DFT results

formula & symmetry & case & functional & remark & result & experiment \\
\hline
ZrTi$_2$Se$_6$ (zirconium titanium selenide) & P-3m1 & - & HSE06+D3(BJ) & - & V/N 21 A^3/atom & - \\
CdIn$_4$P$_4$S & R3m & - & PET-OMAD-S (machine-learned potential) & without LO-TO splitting & highest phonon wavenumber at q = 0 (without LO–TO splitting) 326 cm⁻¹ & - \\
CaCrMnP2 & I-4m2 & - & GGA-PBEsol & - & net magnetic moment μ 0.6 μB/atom & - \\
Cu$_2$ZnI$_4$ (copper zinc iodide) & I-42m & ε = +2% along [100], all other strain components zero & r²SCAN & without LO-TO splitting & highest phonon wavenumber at q = 0 (without LO–TO splitting) 169 cm⁻¹ & - \\
beta-cristobalite-type GeO$_2$ & I-42d & - & GGA-PBEsol & - & maximum zone-centre vibrational frequency of the computational cell 894.8 cm⁻¹ & - \\
La$_2$PtGe$_3$ (lanthanum platinum germanide) & Imm2 & - & HSE & - & formation energy -1.1 eV per atom & - \\
Zr2SSeTe2 & P3m1 & at 1.5 GPa & DFT-LDA & - & lowest zone-center optical phonon frequency (negative if imaginary) 35.37 cm⁻¹ & - \\
ScHfNi intermetallic & P4/nmm & - & r²SCAN & - & DOS near E$_F$ (about ±0.2 eV) 0.846 states/eV per atom; Drude plasma energy ħω_p averaged over directions 3.237 eV; unscreened plasma energy in the basal plane 3.273 eV; bare c-axis plasma frequency ω$_p$,c 3.164 eV; mean ρ$_0$ × λ over crystal directions 14.60 10⁻¹⁶ Ω m²; ab-plane ρ × λ 14.80 10⁻¹⁶ Ω m² & - \\
Ti$_4$RuPd intermetallic & P4/mmm & - & GGA-PBEsol & without LO-TO splitting & highest phonon wavenumber at q = 0 (without LO–TO splitting) 328 cm⁻¹ & - \\
La$_2$MgScNi$_4$Ga$_4$ & C2/m & - & HSE12s & - & DOS near E$_F$ (about ±0.4 eV) 0.637 states/eV per atom; energy relative to the composition-weighted average of LaScNi$_2$Ga$_2$ and LaMgNi$_2$Ga$_2$ in their P-3m1 forms 13.34 meV per atom & - \\
Hg$_2$Zn$_5$S$_5$Te$_2$ & R3m & - & GGA-PBEsol & - & formation energy -0.5 eV per atom & - \\
rock-salt TiC & Fm-3m & - & GGA-PBEsol & - & bulk modulus K 267 GPa & bulk modulus 242 GPa (NaCl structure, from elastic constants) \\
In$_2$Si$_2$S$_3$O$_3$ & P1 & uniaxial strain ε = -2% along [001] & HSE & - & V/N 17 A^3/atom & - \\
RbBeSb (rubidium beryllium antimonide) & P-6m2 & in the KBeSb lattice & r²SCAN & - & average distance from each atom to its closest neighbor 2.838 Å; average of the 12 shortest interatomic distances from the Rb site 3.647 Å & - \\
W$_5$Cu intermetallic & P4/mmm & in the Nb$_5$Cu lattice & GGA-PBEsol & - & out-of-plane (c-axis) ρλ product 11.85 10⁻¹⁶ Ω m² & - \\
MgZn$_2$As$_2$ (magnesium zinc arsenide) & P-3m1 & - & AFQMC & - & cohesive energy of the solid 2.381 eV per atom & - \\
Sn$_2$S$_3$ (tin sulfide) & R-3m & - & HSE & doubtful: it includes the strain energy of another functional's geometry & formation energy -0.3 eV per atom & Sn2S3 (Pnma): formation enthalpy -63 kcal/mol (298 K) \\
TiSn$_2$S$_6$ (titanium tin sulfide) & P-31m & - & DFT-LDA & - & theoretical band gap 0.0 eV & - \\
AlPSeS$_2$ & C2/m & - & HSE06+D3(BJ) & - & formation energy -0.6 eV per atom & - \\
Pb2MgSnTe4 & P4mm & - & HSE & - & theoretical band gap 0.5 eV & - \\
B$_4$P$_2$AsSb & R3m & - & GGA-PBEsol & - & Hill shear modulus 124.2 GPa; E$_{VRH}$ 287.9 GPa; C11 315.3 GPa; C12 56.93 GPa; C13 43.21 GPa & - \\
paramontroseite VO$_2$ & Pnma & -2.4% equibiaxial strain in (010) & SevenNet-0 (machine-learned potential) & doubtful: it relaxed to a cell whose proportions differ from the given one's by over 8% & lowest zone-center optical phonon frequency (negative if imaginary) 47.41 cm⁻¹ & - \\
TiSe & P-6m2 & on the lattice of TiS & GGA-PBEsol & - & lowest zone-center optical phonon frequency (negative if imaginary) 361.0 cm⁻¹ & - \\
Ga$_3$B$_2$As$_5$ & R3m & - & GGA-PBEsol & - & V/N 19 A^3/atom & - \\